We ran DFT-LDA on zinc-site gallium (GaZn) in chalcopyrite ZnSiAs$_{2}$ (1 out of 8) (remark: doubtful: it includes the strain energy of another functional's geometry) and found that its substitutional energy is 0.65 eV.
We ran PET-OMAD-S (machine-learned potential) on monoclinic La$_{2}$Cu$_{7}$AgSi$_{4}$ [Cm] and found that its heat of formation is -0.40 eV per atom.
When phosphorus-site nitrogen (NP) (site 1 of 2) in monoclinic GaAlPSb [Pm] (1 out of 8) is calculated with HSE06 hybrid DFT, the calculated largest gap near E$_{F}$ is 0.473 eV and the calculated HOMO-LUMO gap is 0.473 eV.
We ran vdW-DF2 on a neutral oxygen-site vacancy (VO) (site 1 of 6) in triclinic Sr$_{4}$Hf$_{3}$TiO$_{12}$ [P$\bar{1}$] (40-atom supercell, elemental reference states) (remark: doubtful: it includes the strain energy of another functional's geometry) and found that its energy of formation is 7.11 eV.
We ran PBEsol+DMFT on niobium-site vanadium in trigonal TaNbC [P3m1] (25% V doping) and found that its maximum dynamically screened moment of a d shell in the paramagnetic state is 0.117 μ_B and its largest instantaneous d-electron local moment is 1.792 μ_B.
We ran DFT (PBEsol) on monoclinic Cu$_{2}$Al$_{2}$S$_{2}$TeSe [Pm] (remark: doubtful: the gap is so narrow that the bands may be crossed or inverted) and found that its calculated bandgap is 0.06 eV.
When nickel-site lithium (LiNi) in rhombohedral NiCu$_{2}$Al$_{2}$ [R$\bar{3}$m] (1 out of 7) is calculated with r2SCAN meta-GGA, the electronic density of states near the Fermi level (within about 0.4 eV) is 0.498 states/eV per atom.
We ran DFT-LDA on a neutral lanthanum-site vacancy (VLa) (6-fold site) in triclinic La$_{5}$B$_{2}$N$_{4}$O$_{2}$ [P$\bar{1}$] (26-atom supercell, elemental reference states) (remark: doubtful: it includes the strain energy of another functional's geometry) and found that its energy of formation is 3.43 eV.
We ran v2-sregTM on the (100) surface of TiCoGeSi [Pmn21] (7.6 Å film) and found that its work function Φ is 4.56 eV.
We ran DFT (PBEsol) on hexagonal SrAgCu [P$\bar{6}$m2] and found that its calculated bandgap is 0.00 eV.
When nickel-site platinum (PtNi) in orthorhombic Ta$_{2}$Rh$_{5}$Ni [Pbam] (1 out of 4) is calculated with r2SCAN meta-GGA, the lattice constant a is 5.424 angstrom, the cell parameter along the b axis is 10.84 angstrom, the c-axis length is 3.865 angstrom, the average of the 12 shortest interatomic distances from the doping site is 2.740 angstrom and the per-atom volume change ΔV/V$_{0}$ is 0.968 %.
We ran HSE06 hybrid DFT on a (11$\bar{2}$0) slab of trigonal BeCdSSe [P3m1] (5.7 Å thick layer) and found that its surface energy γ is 0.09 J/m^2.
We ran r2SCAN meta-GGA on a neutral hafnium-on-cobalt antisite (HfCo) (9-fold site) in trigonal HfCoAl [P31m] (27-atom supercell, elemental reference states) and found that its energy of formation is 3.02 eV.
When Sb substituting for Te (next to 3 Ge and 2 La) in LaAgGeTe3 [P21/m] (1 in 12) is calculated with DFT-LDA (remark: doubtful), the total spin moment per cell is 0.489 μ_B and the highest spin moment of any atom is 0.071 μ_B.
We ran DFT (PBEsol) on palladium-site platinum (PtPd) (site 2 of 4) in tetragonal Pd$_{9}$Cu$_{2}$Bi [P4/mmm] (1 out of 18) and found that its substitutional energy is -0.08 eV.
When zinc-site calcium (CaZn) in chalcopyrite ZnSnAs$_{2}$ (1 out of 8) is calculated with HSE06 hybrid DFT, the substitutional energy is -0.39 eV.
When bromine-site chlorine (ClBr) in monoclinic CuAs$_{7}$PS$_{7}$Br [P2$_{1}$/c] (1 out of 4) is calculated with HSE06+D3(BJ), the calculated largest gap near E$_{F}$ is 2.565 eV and the calculated HOMO-LUMO gap is 2.565 eV.
We ran PET-OMat-S (machine-learned potential) on sulfur-site bromine (BrS) in rhombohedral Y$_{4}$SeS$_{2}$ [R$\bar{3}$m] (1 out of 8) and found that its substitutional energy is 2.11 eV.
When a neutral zinc-site vacancy (VZn) in tetragonal CrRu$_{2}$Zn [P4/mmm] (simulation box of 32 atoms) is calculated with DFT (PBEsol), the electronic density of states near the Fermi level (within about 0.4 eV) is 0.968 states/eV per atom, the DOS spin polarization near E$_{F}$ is 8.47 %, the total spin moment per cell is 2.811 μ_B and the highest spin moment of any atom is 0.466 μ_B.
When Bi substituting for Cu in CuBS2 [I-42d] (1 in 8) is calculated with DFT-LDA (remark: doubtful), the total spin moment per cell is 0.252 μ_B and the highest spin moment of any atom is 0.042 μ_B.
When carbon-site germanium (GeC) (site 2 of 4) in trigonal TiNb$_{7}$Al$_{4}$C$_{4}$ [P3m1] (25% Ge doping) is calculated with DFT-LDA, the electronic density of states near the Fermi level (within about 0.4 eV) is 0.467 states/eV per atom.
When sulfur-site antimony (SbS) (next to 2 Sn and 1 Zr) in a sheet of ZrSnS$_{2}$Te$_{2}$ (1 out of 12) is calculated with r2SCAN meta-GGA, the lattice constant a is 3.806 angstrom, the cell parameter along the b axis is 6.991 angstrom, the out-of-plane distance between the outermost atoms is 3.853 angstrom, the average of the 3 shortest interatomic distances from the doping site is 2.904 angstrom and the areal strain based on area per atom is 1.225 %.
When platinum-site indium (InPt) in L12 Fe$_{3}$Pt [Pm$\bar{3}$m] (1 out of 8) is calculated with PBEsol+DMFT, the maximum dynamically screened moment of a d shell in the paramagnetic state is 1.922 μ_B and the largest instantaneous d-electron local moment is 2.452 μ_B.
We ran r2SCAN meta-GGA on a neutral carbon-site vacancy (VC) (next to 1 Hf, 4 Nb and 1 Ta) in tetragonal HfTaNbC$_{3}$ [P4mm] (simulation box of 48 atoms) and found that its electronic density of states near the Fermi level (within about 0.4 eV) is 0.284 states/eV per atom.
When a neutral Ag-on-Pd antisite (site 5 of 5) in Pd12Ag3Cu [P4/mmm] (32-atom cell) is calculated with r2SCAN meta-GGA, the mean outward relaxation of the nearest neighbours around the defect is 0.011 angstrom and the largest atomic shift in the host crystal is 0.026 angstrom.
We ran optB86b-vdW on a (100) slab of tetragonal Al$_{2}$BP$_{2}$As [I$\bar{4}$m2] (3.6 Å thick layer) and found that its IP is 5.23 eV.
We ran DFT (PBEsol) on gold-site palladium (PdAu) in hexagonal Zr$_{4}$AuSnC$_{2}$ [P$\bar{6}$m2] (1 out of 4) and found that its electronic density of states near the Fermi level (within about 0.4 eV) is 0.513 states/eV per atom.
When a (010) slab of orthorhombic ordered Mg$_{0.5}$Cd$_{0.5}$O [Pmmn] (9.0 Å thick layer) is calculated with HISS, the IP is 6.16 eV.
We ran r2SCAN meta-GGA on nickel-site aluminum (AlNi) (next to 1 Ge, 3 Ni, 6 Ru and 4 Si) in trigonal Ru$_{2}$Ni$_{5}$Ge$_{2}$Si$_{2}$ [P3m1] (1 out of 15) and found that its electronic density of states near the Fermi level (within about 0.4 eV) is 0.487 states/eV per atom.
We ran HSE06 hybrid DFT on V5Cr6MoGe4 [C2] (remark: doubtful: it includes the strain energy of another functional's geometry) and found that its ΔH$_{mix}$ relative to Cr$_{3}$Mo$_{3}$Ge$_{2}$ (R32) and V$_{3}$Cr$_{3}$Ge$_{2}$ (R32) is 0.083 meV per atom.
When monoclinic Ag$_{4}$Cu$_{3}$ [C2/m] is calculated with r²SCAN+D4, the heat of formation is 0.09 eV per atom.
When a neutral sulfur-site vacancy (v$_\text{S}$) (site 6 of 8) in trigonal NbWV$_{2}$S$_{8}$ [P3m1] (36-atom supercell, elemental reference states) is calculated with r²SCAN+rVV10 (remark: doubtful: it includes the strain energy of another functional's geometry), the energy of formation is 1.60 eV.